DFT results

At the ωB97X-D3(BJ) level, the gas-phase oxidative addition IrCp + CH3CH2I → Ir(C2H5)CpI shows a Hirshfeld charge on the Ir in the first reactant of 0.05 e, a C-I distance (reacting bond in the second reactant) of 2.13 Å, a C-I Mayer bond order (reacting bond in the second reactant) of 1.03 and a Hirshfeld charge on the C at the reaction site in the second reactant of -0.08 e.